{"compound": "HfSn2S5Se", "space_group": "Cm", "method": "r2SCAN+rVV10", "remark": "doubtful: it includes the strain energy of another functional's geometry", "formation energy referenced to the Cm phases of Hf3S5Se and Sn3S5Se [meV atom⁻¹]": 30.35}